DFT results

Compound	Symmetry	Case	Functional	Remark	Result
4H-SiC(0001) with single-bilayer steps and hydrogen passivation everywhere but the reaction site	-	reaction CH3* + H* → CH4(g) (recombinative desorption) at two neighbouring atoms of a step's edge (C-CH3 and C-H), surface cell area 2.62 nm²	r2SCAN+rVV10	-	change in the reaction energy on including ZPE, with the products fully separated -0.16 eV
rutile titanium dioxide	#136	titanium-site silver, μ_tot(q = +1) = 0 μB, μ_tot(q = 0) = 1 μB	HSE06	the same atoms are lower as another defect; depends on the cell's size; such values missed their lab check	emission FWHM at 0 K for electron capture in charge state +1 0.51 eV
the reaction CH2C(CH)N* → CH2CN* + CH* on Si-terminated TaSi2(10-12)	-	-	harmonic transition-state theory on optB88-vdW//rev-vdW-DF2	the same calculation in rev-vdW-DF2 missed its lab check on barriers	log10 of the forward rate constant in s⁻¹ at 200 °C 5.7; log10 of the forward rate constant in s⁻¹ at 300 °C 7.1; log10 of the forward rate constant in s⁻¹ at 400 °C 8.0; log10(k_rev/s⁻¹) at 300 °C, per site at unit coverages 8.0
gaseous GaH3(NH3)	-	name: amminetrihydridogallium	ωB97M-V without VV10//ωB97X-D3(BJ)	not checked against measurements	mean static electronic polarizability volume α′ 7.10 Å³
anatase TiO₂:Dy (2 Dy replacing Ti, 1 O vacancy, 12-formula-unit cell)	-	lowest-energy configuration in the search, zero-stress geometry, symmetry P1, a ≤ b along the parent anatase axes, single-domain crystal at constant strain, 0 K	r2SCAN+rVV10 with PBEsol's Born charges and ε∞	this method missed its lab check; the anatase cell is partly reconstructed	large-signal ε_r (E ∥ b, ±1 MV/cm) 31.2; change in b-axis polarization from 0 to 1 MV/cm, for the stiffer sign of the field 2.65 μC cm⁻²; charged energy density for a b-axis field of 1 MV/cm with the dielectrically stiffer polarity 1.31 J/cm³; induced polarisation along the b axis at 1 MV/cm (softer polarity) 2.70 μC cm⁻²; stored energy density at 1 MV/cm along the b axis for the softer field polarity 1.34 J/cm³
the reaction CH3CH2OH* → CH2CH2OH* + H* on Ru(0001) precovered with 1.3 PhEt per nm²	-	1.59 nm² cell, PhEt: ethylbenzene	rev-vdW-DF2	this method missed its lab check on clean surfaces' barriers	forward barrier E_a,fwd, referenced to the adsorbed reactant 0.84 eV; reverse barrier referenced to the products adsorbed separately 0.93 eV
the reaction Ti(N(CH3)2)(NH3)* → Ti(NH3)* + N(CH3)2* on N/Ti-terminated TiN(100)	-	-	rev-vdW-DF2	this method puts whole depositions too far uphill	reaction energy relative to isolated adsorbed species, without coadsorbate interactions 1.33 eV
β-gallium oxide	#12	carbon interstitial defect, N↑ − N↓ equivalent to 1 μB at q = +1 and 0 μB at q = 0, higher-lying local minimum at q = +1	r²SCAN	one charge is never the lowest (negative U); such values missed their lab check	energy released on relaxing charge state +1 from the equilibrium geometry of charge state 0 to its own 1.09 eV; Huang–Rhys S of the final charge state +1 after a vertical transition at the geometry of charge state 0 26; effective mode energy in charge state +1, one-dimensional +1/0 configuration coordinate 36 meV; energy released on relaxing charge state 0 from the equilibrium geometry of charge state +1 to its own 1.16 eV; Huang–Rhys S of the final charge state 0 after a vertical transition at the geometry of charge state +1 25; effective mode energy in charge state 0, one-dimensional +1/0 configuration coordinate 41 meV
gas-phase dissociation AlMe2(NH2) → AlMe2 + NH2	-	-	CCSD(T)//ωB97X-D3(BJ)	not checked against measurements	bond dissociation energy at 0 K 4.71 eV
(110)-oriented CsCl-type RhAl with a thin coating of melt-quenched tantalum	-	layer coverage 26 nm⁻², mean over 2 configurations, surface supercell area 100 Å²	LAK + Boltzmann transport	the same calculation in r2SCAN missed its lab check on pure metals; a learned potential made the layer; so thin a layer can crystallize, which makes the result depend on the cell; the samples are probably one ordered structure; a wider cell would probably scatter more	drift-momentum loss fraction 1 − p on electron scattering (specular = 0) 0.437; ⟨Δρ·d⟩ per surface, average over current directions, thick film 12.80 μΩ cm nm; (ρ_film − ρ_0)·t/2 for a thick film with two identical surfaces, j ∥ [001] 14.44 μΩ cm nm; (ρ_film − ρ_0)·t/2 for a thick film with two identical surfaces, j ∥ [11̄0] 11.38 μΩ cm nm
clean NiAl(110)	-	F atom (bonded to C; one of 3 alike) of intact adsorbed CF3COOH, adsorption density 1.08 nm⁻²	r2SCAN on r2SCAN+rVV10 geometries	-	Bader charge on F in the ground state -0.68 e; Q_Bader of F (final state, incl. core-hole charge) 0.04 e; adsorbate Bader electron gain in the core-hole state (overstates charge transfer) 0.35; spread of the F 1s initial-state shifts across like atoms (highest minus lowest) 0.13 eV
loss of one H atom from adsorbed CH₃CH(CH₃)N to the surface, forming CH₃C(CH₃)N* and H*, on Al-terminated CuAl₂(001) (θ phase)	-	-	harmonic transition-state theory on r2SCAN+rVV10//rev-vdW-DF2	the same calculation in rev-vdW-DF2 missed its lab check on barriers	log10 of the forward rate constant in s⁻¹ at 200 °C 3.6; log10 of the forward rate constant in s⁻¹ at 300 °C 5.3; log10 of the forward rate constant in s⁻¹ at 400 °C 6.4; log10(k_rev/s⁻¹) at 300 °C, per site at unit coverages 12.9
adsorption layer of NH on the (021) facet of TiSi₂ (C49 phase, silicon termination, cell edges a < c < b)	-	1.36 nm² surface supercell	RPBE//rev-vdW-DF2	not checked against measurements; the surface itself rearranges; lies above a mixture of thinner and denser layers in rev-vdW-DF2	E_f per adsorbate at 9.6 nm⁻² (average, referenced to NH₃(g) and H₂(g)) -0.06 eV; E_f per adsorbate at 11.1 nm⁻² (average, referenced to NH₃(g) and H₂(g)) 0.00 eV
reaction acac* → CH3C(O)CHC(CH2)O* + H* on Si-terminated NiSi2(111)	-	acac: acetylacetonate	r2SCAN+rVV10//rev-vdW-DF2	not checked against measurements	reaction energy relative to isolated adsorbed species, without coadsorbate interactions -0.05 eV
the aqueous cleavage of the Si-Si bond of Si(OSiH3)3-SiH3 (a cluster model of silicon under its native oxide) by HF2⁻	-	3 further explicit waters, etchant at 1 mol/L, associative path	r2SCAN-D4/SMD//B3LYP-D4	this method missed its lab check; B3LYP-D4 and ωB97M-V disagree, so the saddle may be misplaced	Gibbs energy of activation at 25 °C taken as the largest increase from the reactants or any preceding minimum 76.6 kJ/mol; per-bond log10 TST rate (rate in s⁻¹) for 1 M etchant at T = 25 °C -0.6
dissociation of adsorbed MoF₆ into adsorbed MoF₅ and F on Zn-precovered Mo(110) (14.3 Zn atoms per nm²)	-	1.12 nm² surface supercell	rev-vdW-DF2	DFT didn't follow the whole path	breaking Mo-F bond distance at the TS 2.68 Å; magnitude of the TS imaginary frequency with the slab atoms held fixed 76 cm⁻¹; total net Bader charge of the adsorbed species in the TS geometry -1.66 e; ZPE(TS) − ZPE(reactant state) -0.01 eV
HCl* → Cl* + H* on Si-terminated NbSi₂(101̄2)	-	-	rev-vdW-DF2	not checked against measurements	reaction energy relative to isolated adsorbed species, without coadsorbate interactions -1.67 eV
α-quartz SiO₂(0001) slab terminated with 9.7 fluorine atoms per nm²	-	etch step (*O)SiF3 + HF(g) → *OH + SiF4(g) (HF breaking the last Si-O back bond; once the site has reacted with 1 HF), 1.44 nm² supercell	rev-vdW-DF2//r2SCAN+rVV10	r2SCAN+rVV10 missed its lab check on barriers	barrier height ΔE‡ above the adsorbed pre-reaction complex 1.04 eV; transition-state energy relative to the separated reactants 0.80 eV; backward barrier from the surface-bound products 1.33 eV
wurtzite-type Al₀.₆₇Sc₀.₃₃N doped with hafnium on 2.08% of the cation sites and carbon on 2.08% of the anion sites	-	zero stress, one Al₃₁Sc₁₆HfCN₄₇ special quasirandom structure (SQS)	r2SCAN+rVV10	-	effective coordination number of aluminum 4.0; average bond distance of Al to its bonded neighbors 1.913 Å; effective coordination number of scandium 4.0; average bond distance of Sc to its bonded neighbors 2.080 Å; effective coordination number of hafnium 4.0; average bond distance of Hf to its bonded neighbors 2.035 Å
GeMe4 adsorbed on bare Cu(111)	-	adsorbed as the whole molecule, 1.14 per square nanometre	vdW-DF2	the same calculation in r2SCAN+rVV10 missed its lab check	adsorption energy (negative if bound) -0.36 eV
gas-phase dissociative electron attachment e⁻ + Si(nPr)Cl2 → Si(nPr)Cl + Cl⁻	-	-	PBE0-D3(BJ)//ωB97X-D3(BJ)	not checked against measurements	thermodynamic energy threshold E_thr at 0 K 0.05 eV
amorphous InGaZnO₄ quenched at 270 K/ps	-	Ga atom (bonded to 4 O; 3.67 Å from the defect) at an O vacancy (charge 0; the missing O was bonded to 3 In and 1 Ga; nearest metals In at 1.5 Å, In at 2.1 Å, In at 2.4 Å, Ga at 2.8 Å and In at 3.7 Å)	LAK on r2SCAN geometries	such values missed their lab check; a learned potential made the glass	C_Q(⁷¹Ga) -10.1 MHz
interstitial O in amorphous Ga-Zn oxide (Ga:Zn = 1:5)	-	at a site where it rests at charge 0 as a peroxide ion, with O bonded to Zn at 2.03 Å, Zn at 2.04 Å, and O bonded to Zn at 1.90 Å, Zn at 2.16 Å	HSE06 (relaxed in HSE06)	a learned potential made the glass; not checked against measurements, and a related check on crystals missed; one site in one model	defect correlation energy U_eff -0.13 eV
polar orthorhombic (Pca21) HfO2 with Y on 12.5% of the cation sites and Nb on 12.5% of the cation sites	-	stress-free, one quasi-random Hf24Y4Nb4O64 cell	r2SCAN+rVV10	not checked against measurements	lattice constant a 5.251 Å; b-axis lattice parameter 5.041 Å; c-axis lattice parameter 5.070 Å